Simulation summary

PBEsol predicts that a (1 1 0)-oriented surface of orthorhombic Mg-La-Ni-Al compound MgLaNiAl [No. 36] (slab thickness = 4.0 Å) has a near-Fermi-level density of states (DOS, window half-width ≈ 0.2 eV) of 0.974 states/eV per atom.